First-principles data

Q: What does HSE06 on r2SCAN geometries give for a Ga atom (bonded to 4 O and 1 H; to 4 O without the defect; 1.86 Å from the defect) at an O vacancy holding one H (charge +1; as H on metal; the missing O was bonded to 2 Ga and 1 Zn; nearest metals Ga at 1.8 Å, Ga at 1.9 Å, Zn at 2.6 Å, Zn at 2.9 Å and Ga at 3.3 Å) in amorphous ternary oxide containing gallium and zinc in a mole ratio of 1 to 1 (remark: such values missed their lab check; a learned potential made the glass)?
A: The C_Q(⁷¹Ga) is -23.2 MHz.

Task: estimate the HSE06 on r2SCAN geometries result for a Ga atom (bonded to 4 O at 1.80 to 1.86 Å) (the higher in coupling of 2 such) in amorphous In-Ga-Zn oxide (In:Ga:Zn = 2:3:1) (defect-free, quenched sample 7) (remark: such values missed their lab check; a learned potential made the glass).
Answer: C_Q(⁷¹Ga) 19.4 MHz

Q: What does HSE06 on r2SCAN geometries give for a Ga atom (bonded to 4 O; 3.43 Å from the defect) at interstitial H (charge +1; as a hydroxyl; nearest metals Ga at 2.3 Å, Ga at 2.6 Å, Ga at 2.8 Å, Ga at 2.8 Å and Ga at 2.8 Å) in amorphous In-Ga oxide (In:Ga = 1:5) (remark: such values missed their lab check; a learned potential made the glass)?
A: The C_Q(⁷¹Ga) is 13.6 MHz.

Task: estimate the r2SCAN meta-GGA result for a Ga atom (bonded to 5 O; 3.52 Å from the defect) at interstitial H (charge -1; as H on metal; nearest metals Ga at 1.7 Å, In at 1.9 Å, Ga at 3.1 Å, Ga at 3.2 Å and In at 3.2 Å) in amorphous In-Ga oxide (In:Ga = 1:2) (remark: such values missed their lab check; a learned potential made the glass; usually not the lowest form at this charge; includes a lasting rearrangement of the glass).
Answer: C_Q(⁷¹Ga) -15.8 MHz and asymmetry parameter η of the electric field gradient tensor 0.67

Q: What does r2SCAN meta-GGA give for a Ga atom (bonded to 5 O; to 4 O without the defect; 2.67 Å from the defect) at interstitial H (charge -1; as a hydroxyl; nearest metals Ga at 2.4 Å, Ga at 2.7 Å, Ga at 2.7 Å, Zn at 2.7 Å and Zn at 2.7 Å) in non-crystalline In–Ga–Zn oxide with [In]:[Ga]:[Zn] = 1:3:2 (remark: such values missed their lab check; a learned potential made the glass; metals trap two of the electrons, and in HSE06 such forms are almost never as stable as charge +1; includes a lasting rearrangement of the glass)?
A: The C_Q(⁷¹Ga) is 18.9 MHz and the asymmetry parameter η of the electric field gradient tensor is 0.85.

Q: What does HSE06 on r2SCAN geometries give for a Ga atom (bonded to 4 O at 1.79 to 1.95 Å) in amorphous In-Ga-Zn oxide (In:Ga:Zn = 1:4:1) (defect-free, quenched sample 7) (remark: such values missed their lab check; a learned potential made the glass)?
A: The C_Q(⁷¹Ga) is 26.3 MHz.

Task: estimate the r2SCAN meta-GGA result for a Ga atom (bonded to 4 O; 3.39 Å from the defect) at interstitial H (charge -1; as a hydroxyl; nearest metals Zn at 2.4 Å, In at 2.7 Å, In at 2.8 Å, In at 2.8 Å and Ga at 3.4 Å) in non-crystalline In–Ga–Zn oxide with [In]:[Ga]:[Zn] = 4:2:3 (remark: such values missed their lab check; a learned potential made the glass; it may ionize in a larger cell; metals trap two of the electrons, and in HSE06 such forms are almost never as stable as charge +1; includes a lasting rearrangement of the glass).
Answer: C_Q(⁷¹Ga) -13.9 MHz and asymmetry parameter η of the electric field gradient tensor 0.47

Q: What does r2SCAN meta-GGA give for a Ga atom (bonded to 4 O; 3.50 Å from the defect) at interstitial H (charge -1; as H on metal; nearest metals Ga at 1.6 Å, Zn at 1.8 Å, Zn at 3.0 Å, Ga at 3.4 Å and Ga at 3.4 Å) in amorphous Ga-Zn oxide (Ga:Zn = 2:1) (remark: such values missed their lab check; a learned potential made the glass; usually not the lowest form at this charge)?
A: The C_Q(⁷¹Ga) is 18.2 MHz and the asymmetry parameter η of the electric field gradient tensor is 0.86.

Task: estimate the r2SCAN meta-GGA result for a Ga atom (bonded to 5 O at 1.83 to 2.15 Å) in non-crystalline In–Ga–Zn oxide with [In]:[Ga]:[Zn] = 1:2:1 (defect-free, melt-quenched sample 7) (remark: such values missed their lab check; a learned potential made the glass).
Answer: C_Q(⁷¹Ga) -22.1 MHz and asymmetry parameter η of the electric field gradient tensor 0.68

Task: estimate the r2SCAN meta-GGA result for a Ga atom (bonded to 4 O; 3.42 Å from the defect) at interstitial H (charge -1; as H on metal; nearest metals Zn at 1.6 Å, Zn at 1.8 Å, Ga at 3.2 Å, Ga at 3.4 Å and Zn at 3.5 Å) in amorphous ternary oxide containing gallium and zinc in a mole ratio of 1 to 2 (remark: such values missed their lab check; a learned potential made the glass; usually not the lowest form at this charge; includes a lasting rearrangement of the glass).
Answer: C_Q(⁷¹Ga) 9.2 MHz and asymmetry parameter η of the electric field gradient tensor 0.81

Q: What does HSE06 on r2SCAN geometries give for a Ga atom (bonded to 5 O at 1.88 to 2.04 Å) in a-InGaZnO$_{4}$ cooled at a rate of 3 × 10¹² K/s (defect-free, melt-quenched sample 6) (remark: such values missed their lab check; a learned potential made the glass; the sign means little, as η is near 1)?
A: The C_Q(⁷¹Ga) is 13.5 MHz.

Task: estimate the r2SCAN meta-GGA result for a Ga atom (bonded to 4 O; 3.82 Å from the defect) at an O vacancy with one H 4.0 Å away (charge +1; as H on metal; the missing O was bonded to 3 Ga; the metals nearest to the vacant site are Ga at 1.7 Å, Ga at 2.1 Å, Ga at 2.4 Å, Ga at 3.0 Å and Ga at 3.4 Å) in amorphous ternary oxide containing gallium and zinc in a mole ratio of 5 to 1 (remark: such values missed their lab check; a learned potential made the glass; includes a lasting rearrangement of the glass).
Answer: C_Q(⁷¹Ga) -16.7 MHz and asymmetry parameter η of the electric field gradient tensor 0.54